Calculated properties

[PET-MAD-S 1.6 (machine-learned potential)] TaS2, sheet, -1.5% biaxial strain in its plane (remark: without LO-TO splitting): top optical phonon = 371 cm⁻¹
[HSE06 hybrid DFT] Zr2SSe3, sheet: theoretical smallest direct gap = 1.435 eV
[rev-vdW-DF2] BiBr3 [P6322]: theoretical band gap = 2.05 eV
[GGA-PBEsol] PtNi₃Si₄ [#6], (001) biaxial strain, ε = -1.6%: longest distance from Ni to its first shell of neighbours = 2.842 Å, strain normal to the (001) plane = 1.716 %